DFT results

- NaC [I41/acd]: PBEsol unit cell dimension a 6.718 Å, lattice parameter c 12.50 Å, crystal density 1.649 g/cm3, ⟨dNN⟩ 1.927 Å [measured: a = 6.756, c = 12.688 Å (tetragonal), density = 1.575 g/cm³ (tetragonal)]
- Al3As2Sb [I-4m2, no. 119], uniaxially strained by +1.5% along [001], zero transverse strain: r²SCAN+D3(BJ) hole eff. mass (directional harmonic avg.) 0.236 m₀
- WSn3S7Se, 2D sheet: PBE ⟨dNN⟩ 2.499 Å, out-of-plane distance between the outermost atoms 3.029 Å, unit cell dimension a 7.450 Å, lattice constant b 12.97 Å, mean W-site bond distance (CN = 6) 2.457 Å
- Pb2SSe [P4/mmm], +2% uniaxial strain along [001]: TPSS V/N 28.5 Å³ per atom